First-principles data

1. ordered EuSe0.25S0.75 in Pm-3m: DFT-PBEsol formation energy -2.21 eV/atom
2. ordered Cd0.5Hg0.5S0.5Se0.5 in R3m: PBE+D3 (remark: doubtful: it includes the strain energy of another functional's geometry) formation energy -0.49 eV/atom
3. Sn2SbGaTe5 in P3m1: rVV10 formation energy -0.20 eV/atom
4. Al2CoNi4Si3 in Amm2: MACE-MPA-0 (machine-learned potential) formation energy -0.49 eV/atom
5. LuSi2NbO8 in I-4m2: WC (remark: doubtful: it includes the strain energy of another functional's geometry) formation energy -2.95 eV/atom
6. ordered Sc0.4Ga0.2Al0.4N in Imm2: DFT-PBEsol formation energy -1.35 eV/atom
7. C2Hf3N3Nb2 in Imm2: PET-OMat-S (machine-learned potential) formation energy -1.23 eV/atom
8. ordered W0.5Mo0.5Si2 in Cmmm: SevenNet-l3i5 (machine-learned potential) formation energy -0.44 eV/atom
9. InCu3O2 in R-3m: DFT-PBEsol formation energy -0.43 eV/atom
10. In2NiO4 in Fd-3m: DFT-PBE (remark: doubtful: it includes the strain energy of another functional's geometry) formation energy -1.16 eV/atom
11. In2AlPAs2 in P3m1: PBEsol+D3 (remark: doubtful: it includes the strain energy of another functional's geometry) formation energy -0.27 eV/atom
12. ordered Hf0.25Ti0.75O2 in C222: MACE-MPA-0 (machine-learned potential) formation energy -3.33 eV/atom
13. MoO5Sn in Pmc21: DFT-PBEsol formation energy -1.62 eV/atom
14. ordered Mo0.25W0.75S3 in P4: rev-vdW-DF2 formation energy -0.42 eV/atom
15. ordered WS0.5Se1.5 in P2/m: PBE+D3(BJ) formation energy -0.66 eV/atom
16. ordered GeSe0.5Te0.5 in P21/m: SevenNet-0 (machine-learned potential) (remark: doubtful: it includes the strain energy of another functional's geometry) formation energy -0.16 eV/atom
17. ordered SrCl1.5I0.5 in P-6m2: PET-OMAD-S (machine-learned potential) formation energy -2.16 eV/atom
18. bismuth tellurium iodide in P3m1, two-dimensional crystal, 1-layer slab: PBE+D3(BJ) formation energy -0.40 eV/atom
19. Ga2In5Sb7 in R3m: SevenNet-0 (machine-learned potential) formation energy -0.11 eV/atom
20. Hg2ZnTe3 in Imm2: PET-MAD-S 1.6 (machine-learned potential) formation energy -0.34 eV/atom
21. stannic sulfide in Pbcn: DFT-PBEsol (remark: doubtful: it includes the strain energy of another functional's geometry) formation energy -0.27 eV/atom [experiment: SnS2 (hexagonal, P-3m1): formation enthalpy = -153.6 kJ/mol (298.15 K)]
22. Ag4AuSr in P-6m2: PET-OMAD-S (machine-learned potential) formation energy -0.25 eV/atom
23. Cd3Hg3S2SeTe3 in Cm: PET-OMat-S (machine-learned potential) formation energy -0.30 eV/atom
24. vacancy-ordered double perovskite cesium titanium(IV) chloride: revTPSS (remark: doubtful: it includes the strain energy of another functional's geometry) formation energy -1.90 eV/atom [experiment: formation enthalpy = -1797 kJ/mol]